Calculated properties

Q: What does HSE give for BCo4La (P6/mmm) (remark: doubtful: the cells may be in different spin or electronic states, so their differences needn't come from the stated change)?
A: The density of states within about 0.4 eV of the Fermi energy is 0.519 states/eV per atom, the spin polarisation in the vicinity of the Fermi level is -36.43 % and the largest on-site spin moment is 2.124 μB.

Task: estimate the DFT-LDA result for O substituting for N (next to 1 B) in La2YNi2B2N3 (I4/mmm) (1 in 15).
Answer: density of states within about 0.4 eV of the Fermi energy 0.400 states/eV per atom

Task: estimate the r²SCAN result for a Zr dopant on a Hf site (Zr_Hf) (site 2 of 2) in C8Hf2NbTa5 (R3m) (doped with 16.7% zirconium).
Answer: density of states within about 0.4 eV of the Fermi energy 0.276 states/eV per atom

Q: What does GGA-PBEsol give for the (100) CoIn5 surface (I4/mcm) (3.5 Å thick) (remark: doubtful)?
A: The density of states within about 0.4 eV of the Fermi energy is 0.758 states/eV per atom.

Task: estimate the r²SCAN result for neutral O at an interstitial site (O_i) in Ir3Sc5 (P6_3/mcm) (supercell size: 32 atoms).
Answer: density of states within about 0.4 eV of the Fermi energy 0.706 states/eV per atom

Task: estimate the BEEF-vdW result for neutral Cu at an interstitial site (Cu_i) in O6RuTeTl (P312) (supercell size: 27 atoms).
Answer: density of states within about 0.4 eV of the Fermi energy 0.434 states/eV per atom, spin polarisation in the vicinity of the Fermi level -31.34 %, net spin magnetic moment per cell 3.408 μB and largest on-site spin moment 1.022 μB

Q: What does rev-vdW-DF2 give for the neutral C vacancy (V_C) (next to 4 Al) in Al4C5Ta2 (C2/m) (supercell size: 33 atoms)?
A: The density of states within about 0.4 eV of the Fermi energy is 0.131 states/eV per atom.

Task: estimate the optB88-vdW result for AuGaMg2Sr (I4mm).
Answer: density of states within about 0.4 eV of the Fermi energy 0.587 states/eV per atom